Calculated properties

Within PBEsol, substitutional Pd on the Cu site in CuCo2BiO4 (P-1) (sublattice concentration 1/4) (remark: doubtful) is found to have an electronic DOS in a window of about ±0.4 eV centered on the Fermi energy of 0.354 states/eV per atom.